Computed values

transition-state theory on rev-vdW-DF2//r2SCAN+rVV10 predicts that HfCl4 adsorbed on a full inhibitor layer of (dimethylamino)dimethyl(3,3,3-trifluoropropyl)silane (bound by SiMe2(C2H4CF3)(NMe2) + H* → SiC5H10F3* + C2H7N; 2.1 per nm²), less one molecule per cell, on amorphous SiO2 with 4.1 OH/nm² (lateral cell area 1.45 nm², under 10 Pa of gas) (remark: not checked against measurements; one patch of a glass that a learned potential made; the slab has a lower form; with estimated vibrations) has a lg θ_eq for molecular adsorption at 250 °C, with no reactions considered of -6.7.

transition-state theory on optB88-vdW//r2SCAN+rVV10 predicts that HfCl4 adsorbed on a full inhibitor layer of (dimethylamino)trimethylsilane (bound by SiMe3(NMe2) → SiC5H14N* + ½ H2; 1.9 per nm²) on clean copper (110) surface (lateral cell area 1.08 nm², under 10 Pa of gas) (remark: not checked against measurements; with estimated vibrations) has a lg θ_eq for molecular adsorption at 250 °C, with no reactions considered of -4.3.

transition-state theory on r2SCAN+rVV10 gives MoO2Cl2 adsorbed on a full inhibitor layer of benzaldehyde (bound by benzaldehyde → benzaldehyde*; 2.2 per nm²), less one molecule per cell, on bare TiN(100) (1.78 nm² cell, gas at 10 Pa) (remark: not checked against measurements; with estimated vibrations) a lg θ_eq for molecular adsorption at 400 °C, with no reactions considered of 0.0.

transition-state theory on optB88-vdW//r2SCAN+rVV10 predicts that bis(ethylcyclopentadienyl)ruthenium adsorbed on a full inhibitor layer of (dimethylamino)trimethylsilane (bound by SiMe3(NMe2) → SiC3H9* + C2H6N*; 1.1 per nm²) on ruthenium (0001) surface with an ordered (2×2) oxygen adlayer in hcp hollows at 1/4 monolayer coverage (lateral cell area 1.76 nm², under 10 Pa of gas) (remark: not checked against measurements; with estimated vibrations) has a lg θ_eq for molecular adsorption at 250 °C, with no reactions considered of -3.9.

transition-state theory on r2SCAN+rVV10 gives SiH3Cl adsorbed on amorphous HfO2 with 6.7 OH per nm² (1.19 nm² cell, gas at 10 Pa) (remark: not checked against measurements; one patch of a glass that a learned potential made) a lg θ_eq for molecular adsorption at 250 °C, with no reactions considered of -7.1.

transition-state theory on r2SCAN+rVV10 predicts that tetrakis(ethylmethylamido)hafnium adsorbed on a full inhibitor layer of aniline (bound by aniline → C6H6N* + ½ H2; 2.7 per nm²), less one molecule per cell, on clean tungsten (110) surface (lateral cell area 1.48 nm², under 10 Pa of gas) (remark: not checked against measurements; with estimated vibrations) has a lg θ_eq for molecular adsorption at 250 °C, with no reactions considered of -5.6.

transition-state theory on ωB97M-V//r2SCAN+rVV10 gives bis(cyclopentadienyl)ruthenium adsorbed on amorphous Si3N4 with F and NH surface densities of 4.3 and 4.3 nm⁻², respectively (lateral cell area 1.16 nm², under 10 Pa of gas) (remark: not checked against measurements; one patch of a glass that a learned potential made; the slab has a lower form) a lg θ_eq for molecular adsorption at 250 °C, with no reactions considered of -6.2.